{"compound": "Sc₅Ge₃(101̄2)", "space_group": "P6₃/mcm, No. 193", "method": "PBEsol", "work function [eV]": 3.76}
{"compound": "HfZr4C5", "space_group": "I4/mmm", "method": "r2SCAN", "density [g/cm³]": 7.73, "energy above competing phases [meV/atom]": 3, "cohesive energy [eV/atom]": 7.74, "states at Fermi level [per eV per atom]": 0.12}
{"compound": "zinc-blende AlP", "space_group": "F-43m", "system": "(110) surface", "method": "the study of adsorption in HSE06 (starting from r2SCAN+rVV10's structures)", "adsorption energy of H by HSE06 [eV]": 0.74}
{"compound": "La₂Ga₆Al", "space_group": "P3̄m1, No. 164", "method": "revTPSS", "volume [Å³ per atom]": 20.0}
{"compound": "tetragonal dimagnesium titanate", "method": "r2SCAN", "net magnetic moment [μB per atom]": 0.00}
{"compound": "SrLaAl3O7", "space_group": "Cmm2", "method": "r2SCAN", "shear modulus [GPa]": 59, "Young's modulus [GPa]": 151}
{"compound": "gadolinium bromide tungstate", "space_group": "P1̄, No. 2", "method": "r2SCAN", "volume [Å³ per atom]": 18.3}
{"compound": "LuSnO", "space_group": "P4/nmm, No. 129", "method": "r2SCAN", "shear modulus [GPa]": 37, "Young's modulus [GPa]": 97}